Computed values

- Bi3SbTe6 (space group Cm, #8), 2D form, 1L nanosheet: r2SCAN+D3(BJ) mean NN distance 3.054 angstrom, geometric thickness (center to center of the outermost atoms) 7.531 angstrom, unit cell dimension a 4.343 angstrom, unit cell dimension b 7.534 angstrom
- InSb: DFT-r2SCAN calculated E_gap 0.29 eV [experiment: band gap 0.17 eV (ZnS type, 298 K)]
- 3R-WS2 (space group R3m, #160), 2D form, 4 monolayers: PET-OMAD-S+D3(BJ) (machine-learned potential) energy of cleavage 0.96 J/m^2
- TiZrHfN3 (space group P3m1, #156), neutral Ti_Zr, +1.5% biaxial (0001) strain, 24-atom supercell, elemental reference states: DFT-PBEsol E_f 0.36 eV